1. bare cobalt(0001), reaction Ru(EtCp)2 → C14H17Ru* + H* (by C-H scission; Ru(EtCp)2 = bis(ethylcyclopentadienyl)ruthenium) at a full inhibitor layer of butanethiol (bound by BuSH → C4H9S* + ½ H2; 6.1 per nm²), less one molecule per cell,, 1.47 nm² periodic slab model: r²SCAN+rVV10 (remark: an unconfirmed saddle) Bader charge of the reacting Co atom at the transition state 0.14 e, Bader charge of the reacting C atom at the transition state -0.18 e, Bader charge of the reacting H atom at the transition state -0.16 e
2. (0001) surface of wurtzite CoO bearing 5.7 bridging OH groups per square nanometre, representing cobalt native oxide, reaction HfCl4 → HfCl3* + Cl* at a full inhibitor layer of aniline (bound by aniline + OH* → C6H6N* + H2O; 3.6 per nm²), less one molecule per cell,, 1.40 nm² periodic slab model: r²SCAN+rVV10 Bader charge of the reacting Co atom at the transition state 1.22 e, Bader charge of the reacting O atom at the transition state -1.31 e, Bader charge of the reacting Hf atom at the transition state 2.56 e, Bader charge of the reacting Cl atom at the transition state -0.69 e